| crystal | symmetry | case | method | remark | formation energy [eV] |
|---|---|---|---|---|---|
| AlGa2N3 | P3m1, No. 156 | neutral point defect V_Ga (site 1 of 4), 48-atom cell, μ_i = μ_i(pure element) | DFT (PBEsol) | doubtful | 7.48 |
| GdYSb2 | R-3m | neutral Gd-on-Y antisite, 28-atom cell, from the pure elements | DFT (PBE) | - | 0.01 |
| HfO6Pb2Ti | Pmm2, No. 25 | neutral point defect Pb_i, 30-atom cell, μ_i = μ_i(pure element) | r2SCAN meta-GGA | doubtful: it includes the strain energy of another functional's geometry | 7.36 |
| AlB6Mg2 | P6/mmm, No. 191 | neutral point defect V_B (site 1 of 2), 36-atom cell, μ_i = μ_i(pure element) | DFT (PBEsol) | - | 2.60 |
| aluminum phosphate | I-4, No. 82 | neutral point defect Al_P, 48-atom supercell at -1.5% equibiaxial strain parallel to (001), pure elements as reservoirs | DFT-LDA | doubtful: it includes the strain energy of another functional's geometry | 4.64 |
| strontium orthotitanate | Immm, No. 71 | neutral point defect V_Ti, 35-atom supercell at -0.75% equibiaxial strain parallel to (100), pure elements as reservoirs | MACE-MPA-0 (machine-learned potential) | - | 14.33 |
| BiSbSe4Sn | R3m, No. 160 | neutral point defect V_Sn, 28-atom cell, μ_i = μ_i(pure element) | PET-MAD-S 1.6 (machine-learned potential) | doubtful: it includes the strain energy of another functional's geometry | 1.62 |
| SnSiO4 | P-421m | neutral Sn vacancy, 24-atom cell, from the pure elements | RPBE | doubtful: it includes the strain energy of another functional's geometry | 9.04 |
| Be4Se3Te | P-43m, No. 215 | neutral point defect Se_i, 32-atom cell, μ_i = μ_i(pure element) | r2SCAN+rVV10 | doubtful: it includes the strain energy of another functional's geometry | 2.69 |
| C2NbSi | P3m1, No. 156 | neutral point defect V_Nb (site 1 of 2), 32-atom cell, μ_i = μ_i(pure element) | DFT (PBE) | doubtful: it includes the strain energy of another functional's geometry | 3.53 |
| GeSb2Se2Te2 | R3m, No. 160 | neutral point defect Ge_Se (next to 3 Sb), 28-atom cell, μ_i = μ_i(pure element) | DFT-LDA | doubtful: it includes the strain energy of another functional's geometry | 0.93 |
| barium hafnium sulfide | I4/mcm, No. 140 | neutral point defect V_Hf, 30-atom cell, μ_i = μ_i(pure element) | DFT (PBE) | doubtful: it includes the strain energy of another functional's geometry | 8.37 |
| N4TiZr3 | Pm-3m, No. 221 | neutral point defect V_Zr, 32-atom cell, μ_i = μ_i(pure element) | DFT (PBE) | - | 3.38 |
| BeO2Zn | I-42d, No. 122 | neutral point defect V_O, 32-atom cell, μ_i = μ_i(pure element) | DFT (PBE) | - | 4.54 |
| MoS3SeW | P3m1, No. 156 | neutral point defect O_i, 24-atom cell, μ_i = μ_i(pure element) | DFT (PBE) | doubtful: it includes the strain energy of another functional's geometry | 2.05 |
| Al3GaO6 | R3, No. 146 | neutral point defect V_Al (site 1 of 3), 40-atom cell, μ_i = μ_i(pure element) | SevenNet-0 (machine-learned potential) | - | 11.36 |